First-principles data

Ca5Al2N4 (Cmce) was studied in r2SCAN meta-GGA, where its field gradient Vzz (Al) equals 4.63 ×10²¹ V/m², its field gradient's asymmetry (Al) equals 0.65, its quadrupole coupling size (Al) equals 16.4 MHz and its highest NQR line (Al) equals 4.60 MHz.

Ca₅Ag₂ (C2/c) was studied in r2SCAN meta-GGA, where its field gradient Vzz (Ag) equals 3.53 ×10²¹ V/m² and its field gradient's asymmetry (Ag) equals 0.52.

Within r2SCAN+U, CoAlF₅ (C2/m) is found to have a field gradient Vzz (Co) of 8.58 ×10²¹ V/m², a field gradient's asymmetry (Co) of 0.05, a quadrupole coupling size (Co) of 87.1 MHz, a highest NQR line (Co) of 18.7 MHz, a field gradient Vzz (Al) of -0.59 ×10²¹ V/m² and a field gradient's asymmetry (Al) of 0.05.

CaAu₈Ga₄ (I4/mmm) was studied in r2SCAN meta-GGA, where its field gradient Vzz (Ca) equals 2.12 ×10²¹ V/m², its field gradient's asymmetry (Ca) equals 0.00, its quadrupole coupling size (Ca) equals 2.09 MHz, its highest NQR line (Ca) equals 0.448 MHz, its field gradient Vzz (Ga) equals 3.68 ×10²¹ V/m² and its field gradient's asymmetry (Ga) equals 0.28.

Within r2SCAN meta-GGA, SrMgIrO₆ (P312) is found to have a field gradient Vzz (Sr) of -3.41 ×10²¹ V/m², a field gradient's asymmetry (Sr) of 0.00, a quadrupole coupling size (Sr) of 25.2 MHz, a highest NQR line (Sr) of 4.19 MHz, a field gradient Vzz (Mg) of 0.26 ×10²¹ V/m² and a field gradient's asymmetry (Mg) of 0.00.

YPtAl11 (C2/m) was studied in r2SCAN meta-GGA, where its field gradient Vzz (Y) equals 2.39 ×10²¹ V/m² and its field gradient's asymmetry (Y) equals 0.94.

Within r2SCAN+rVV10, LiTl₂SnBr₆ (P2₁/c) is found to have a field gradient Vzz (Sn) of -0.95 ×10²¹ V/m² and a field gradient's asymmetry (Sn) of 0.75.

YMn₂Si₂C (P4/mmm) was studied in r2SCAN meta-GGA, where its field gradient Vzz (Y) equals -5.00 ×10²¹ V/m², its field gradient's asymmetry (Y) equals 0.32, its field gradient Vzz (Mn) equals -4.86 ×10²¹ V/m², its field gradient's asymmetry (Mn) equals 0.57, its quadrupole coupling size (Mn) equals 38.7 MHz and its highest NQR line (Mn) equals 11.0 MHz.

Within r2SCAN+rVV10, ScAlCl6 (C2) is found to have a field gradient Vzz (Sc) of 0.87 ×10²¹ V/m², a field gradient's asymmetry (Sc) of 0.24, a quadrupole coupling size (Sc) of 4.62 MHz, a highest NQR line (Sc) of 0.983 MHz, a field gradient Vzz (Al) of -0.164 ×10²¹ V/m² and a field gradient's asymmetry (Al) of 0.49.

Within r2SCAN+rVV10, Tl₂ZnGeSe₄ (I4̄2m) is found to have a field gradient Vzz (Ge) of -0.85 ×10²¹ V/m², a field gradient's asymmetry (Ge) of 0.00, a quadrupole coupling size (Ge) of 4.01 MHz, a highest NQR line (Ge) of 0.669 MHz, a field gradient Vzz (Se) of 28.2 ×10²¹ V/m² and a field gradient's asymmetry (Se) of 0.34.

La₂Mg₃Ag₄ (Cmce) was studied in r2SCAN meta-GGA, where its field gradient Vzz (La) equals -2.62 ×10²¹ V/m², its field gradient's asymmetry (La) equals 0.91, its quadrupole coupling size (La) equals 13.0 MHz and its highest NQR line (La) equals 2.54 MHz.

Within r2SCAN meta-GGA, AcRhSiN (P4/nmm) is found to have a field gradient Vzz (Ac) of -21.9 ×10²¹ V/m², a field gradient's asymmetry (Ac) of 0.00, a field gradient Vzz (Rh) of 1.87 ×10²¹ V/m², a field gradient's asymmetry (Rh) of 0.00, a field gradient Vzz (Si) of -2.01 ×10²¹ V/m² and a field gradient's asymmetry (Si) of 0.00.

Within r2SCAN meta-GGA, Ca₆N₃IF₂ (P3̄m1) is found to have a field gradient Vzz (I) of 31.3 ×10²¹ V/m², a field gradient's asymmetry (I) of 0.00, a quadrupole coupling size (I) of 521 MHz, a highest NQR line (I) of 156 MHz, a field gradient Vzz (F) of -1.73 ×10²¹ V/m² and a field gradient's asymmetry (F) of 0.00.

Within r2SCAN meta-GGA, Nb₄FeGa (P4/mcc) is found to have a field gradient Vzz (Nb) of 4.80 ×10²¹ V/m², a field gradient's asymmetry (Nb) of 0.36, a quadrupole coupling size (Nb) of 37.1 MHz, a highest NQR line (Nb) of 6.12 MHz, a field gradient Vzz (Fe) of 0.50 ×10²¹ V/m² and a field gradient's asymmetry (Fe) of 0.00.

Within r2SCAN meta-GGA, La₃CoGa₃Si₂ (P6̄2m) is found to have a field gradient Vzz (La) of 6.15 ×10²¹ V/m², a field gradient's asymmetry (La) of 0.86, a quadrupole coupling size (La) of 30.7 MHz, a highest NQR line (La) of 6.04 MHz, a field gradient Vzz (Co) of 6.32 ×10²¹ V/m² and a field gradient's asymmetry (Co) of 0.00.

Within r2SCAN meta-GGA, ZrNi₃Ga₂ (P6₃/mmc) is found to have a field gradient Vzz (Zr) of -5.24 ×10²¹ V/m², a field gradient's asymmetry (Zr) of 0.00, a quadrupole coupling size (Zr) of 22.3 MHz, a highest NQR line (Zr) of 6.68 MHz, a field gradient Vzz (Ga) of 4.73 ×10²¹ V/m² and a field gradient's asymmetry (Ga) of 0.00.